Computed values

[PBEsol ΔSCF on HSE06 geometries] coherently strained Al0.25Ga0.75N on GaN(0001), N atom (bonded to 1 Al at 1.90 Å and 3 Ga at 1.95 to 2.00 Å; 3.1 Å from the defect's centre; 6.1 Å into the Al0.25Ga0.75N from the interface at the Ga face (0001) of GaN) at an N vacancy (charge 0; spin moment 1 μB; 6.1 Å into the Al0.25Ga0.75N from the interface at the Ga face (0001) of GaN) in a stack (remark: atoms' shifts narrowly missed their lab check; one small model of the interface; the alloy is an ordered stand-in; includes this model's interface dipole): initial-state component of the N 1s binding-energy shift, referenced to the average peak position inside the pristine GaN = -0.09 eV, N 1s CLS, final-state term (zero at the mean line inside defect-free GaN) = -0.03 eV
[r2SCAN ΔSCF on r2SCAN+rVV10 geometries] O(2×2)/Ru(0001) surface with hcp-site O at 1/4 ML coverage, N atom (bonded to 2 C and Zr; one of 2 alike) of intact adsorbed ZrCp(NMe2)3, at a coverage of 0.99/nm² (remark: not checked against measurements): initial-state part of the N 1s shift (relative to N bonded to 2 C and Zr in gaseous ZrCp(NMe2)3, a mean over 3 such atoms, after adding the adsorbate-free surface's work function) = 1.53 eV
[r2SCAN ΔSCF on r2SCAN+rVV10 geometries] bare monoclinic HfO2(-111), N atom (bonded to N and C, and to Hf of the surface) of intact adsorbed benzotriazole, coverage 0.76 per nm² (remark: not checked against measurements; at best metastable, as a reacted form is lower): initial-state part of the N 1s shift (relative to N bonded to N and C in gaseous benzotriazole) = 2.44 eV
[PBEsol ΔSCF on HSE06 geometries] SiO2 film on Si3N4, N atom (bonded to 2 Si at 1.62 to 1.65 Å with an angle of 135°; 3.4 Å from the defect's centre; 2.6 Å into the amorphous Si3N4 from the interface) at a Si dangling bond (backed by two N and one O) with As in place of the Si (charge -1; spin moment 1 μB; 0.1 Å into the amorphous Si3N4 from the interface) in a stack (remark: atoms' shifts narrowly missed their lab check; one small model of the interface): initial-state N 1s binding energy shift relative to the same atom in the defect-free structure = -2.18 eV, N 1s chemical shift due to final-state effects, relative to the same atom in the defect-free system = -0.17 eV
[r2SCAN ΔSCF on r2SCAN+rVV10 geometries] bare TiN (100) substrate, N atom (in C12H29N3Ta; bonded to 2 C and Ta, and to Ti of the surface) of the adsorbed product of the step Ta(NtBu)(NEt2)3 → Ta(NtBu)(NEt2)2* + NEt2*, at a coverage of 0.86/nm² (remark: its lab check passed, but had no case like this; the product may have lower forms): initial-state N 1s chemical shift referenced to the substrate signal = 1.03 eV